Simulation summary

According to r2SCAN+rVV10, the etch step F2(g) → F (on a further Si and a further Si) + F (on a further Si), with the surface's Si-Si parted (the first reaction of F2 near the Si-O back bond of (*O)2(*SiF)SiF; O inserted in two of its back bonds) on F-Si(100) surface (2×1, 1 F on each dimer atom) (simulation box with 1.18 nm² in-plane area) has a change in surface-normal dipole per cell with products adsorbed vs. the pre-reaction surface (outward positive) of 0.06 e Å.